{"formula": "bare (110) face of molybdenum", "case": "reaction HfCp(NMe2)3 → C11H22HfN3* + H* (by C-H scission; HfCp(NMe2)3 = (cyclopentadienyl)tris(dimethylamido)hafnium), 1.12 nm² cell", "xc": "RPBE//r²SCAN+rVV10", "remark": "not checked against measurements", "energy change of reaction from isolated reactants to adsorbed products [eV]": -0.16}
{"formula": "gas-phase reaction RhCp(CO)2 → RhCp(CO) + CO", "xc": "ωB97M-V//PBE0-D3(BJ)", "remark": "not checked against measurements; a ground state's spin is unsure", "bond-breaking enthalpy at 298 K [kJ/mol]": 209.9, "reaction free energy at 298 K and 1 bar [kJ/mol]": 164, "reaction free energy at 500 K and 1 bar [kJ/mol]": 131, "reaction free energy at 700 K and 1 bar [kJ/mol]": 100}
{"formula": "hydroxylated wurtzite ZnO(0001) surface with 5.6 OH per nm² in bridge sites", "case": "Zn atom (in C2H5O3Zn; bonded to O, and to 2 O of the surface) of the adsorbed product of the step O-ZnEt* + O3 → O-Zn(OOOEt)* (earlier: ZnEt2 binds at O-H and loses Et as C2H6), coverage 0.92 per nm²", "xc": "r²SCAN ΔSCF on r²SCAN+rVV10 geometries", "remark": "its lab check passed, but had no case like this; the slab has an unscreened polarization field; the slab's own field lowers the top's lines by roughly 0.2 eV against the substrate's; the product may have lower forms", "Zn 2p3/2 binding energy shift relative to the substrate peak [eV]": 0.89, "Zn 2p3/2 CLS in the initial-state approximation, relative to the substrate peak [eV]": 0.76}
{"formula": "clean (100)-oriented TiN surface", "case": "tricarbonyl(trimethylenemethane)ruthenium adsorbed on a full inhibitor layer of 3-hexyne (bound by hexyne → C6H9* + ½ H2; 2.8 per nm²), less one molecule per cell,, 1.78 nm² cell", "xc": "transition-state theory on optB88-vdW//r²SCAN+rVV10", "remark": "not checked against measurements; its electronic state is in doubt; with estimated vibrations", "Arrhenius parameter Ea of molecular desorption at 250 °C [eV]": 0.98, "log10 of the rate coefficient for molecular desorption in s⁻¹ at 150 °C": 8.0, "log10 of the rate coefficient for molecular desorption in s⁻¹ at 250 °C": 10.2, "log10 of the rate coefficient for molecular desorption in s⁻¹ at 350 °C": 11.7}
{"formula": "bare (0001) face of ruthenium", "case": "reaction MoCp2H2 → C10H11Mo* + H* (by C-H scission; MoCp2H2 = bis(cyclopentadienyl)dihydridomolybdenum), 1.01 nm² cell", "xc": "r²SCAN+rVV10", "remark": "crowded by its periodic images", "C–H separation at the saddle point for the bond that breaks [angstrom]": 1.64, "minimum possible magnitude of the transition state's imaginary frequency [cm^-1]": 890, "ZPE contribution to the energy of the transition state measured from the separated reactants [eV]": -0.34}
{"formula": "Cl-passivated Si(001)-(2×1)", "case": "reaction PH3(g) + Cl* → PH2* + HCl(g) (exchange with a surface group; the two bonds swap partners) at a surface Si atom, 2.36 nm² cell", "xc": "transition-state theory on HSE06-D3(BJ)//r²SCAN+rVV10", "remark": "not checked against measurements", "lg(r/s⁻¹) per free surface site, gas → TS, 1 Torr, 400 °C": -3.2, "lg(r/s⁻¹) per free surface site, gas → TS, 1 Torr, 600 °C": -1.9, "lg(r/s⁻¹) per free surface site, gas → TS, 1 Torr, 800 °C": -1.0, "lg(r/s⁻¹) per free surface site, gas → TS, 1 Torr, 1000 °C": -0.4}
{"formula": "slab model of the orthorhombic Pca21 HfO₂ (101) surface (free-standing, 8 cation layers)", "case": "polar axis c, with 1 H2O taken up on each face and 1 × (H⁺ taken off on the positive face and H⁺ added on the negative face) per 36 Å² cell", "xc": "r²SCAN+rVV10", "remark": "not checked against measurements", "avg. O bond length (O CN = 3, negative polar face) [angstrom]": 2.12, "mean Bader charge qB of oxygen with 3 cation neighbours at the negatively polarised face [e]": -1.32, "d_avg(OH–cation) for 1-coordinate OH at the negative polar surface [angstrom]": 2.01, "average Bader charge of OH coordinated to 1 cation on the negatively polarized surface [e]": -0.67, "⟨d(M–OH)⟩ for μ_2-OH on the P− face [angstrom]": 2.17, "mean q_Bader of OH bound to 2 cations (P− surface) [e]": -0.69}
{"formula": "Pt_Cu in Cu(111) (site depth 4.1 Å)", "xc": "rev-vdW-DF2", "signed vertical distance of Pt above the clean slab's top atoms [angstrom]": -4.12, "Pt off-centering distance [angstrom]": 0.03, "nearest-neighbor Pt–Cu distance [angstrom]": 2.58, "Pt Bader charge [e]": -0.64, "largest shift in a host atom's position [angstrom]": 0.07}